1. tetragonal MgC2 in I4/mmm, (001) face, 11.2 Å slab: DFT (LDA) calculated band gap 2.17 eV
2. Sc2PbSnO6 in R3: DFT-PBEsol lattice constant a 5.527 Å, lattice constant c 14.65 Å
3. HfZrTi2O8 in Pm, neutral H interstitial, 24-atom cell: DFT-PBE net spin moment of the cell 1 μB, largest spin moment on one atom 0.305 μB
4. fcc Sc, (111) face, 5.4 Å slab: DFT (r2SCAN) density of states within about 0.2 eV of the Fermi level 2.644 states/eV per atom
5. V3NbO10 in Amm2: PET-OMat-S (machine-learned potential) highest zone-centre vibration of the computed cell 941.4 cm⁻¹
6. tetragonal Ni2PtMnMo4 in P4/mmm: BLYP density of states within about 0.4 eV of the Fermi level 0.737 states/eV per atom
7. AgCuAl6 in Pmmm, Zn substituting for Cu, 1 in 4: PET-OMat-S (machine-learned potential) substitution energy 0.33 eV
8. cubic Pd in Fm-3m, (001) face, 7.9 Å slab: DFT-PBEsol surface energy 1.93 J/m² [measured: Pd (fcc, Fm-3m): mean surface energy 2.1 J/m²]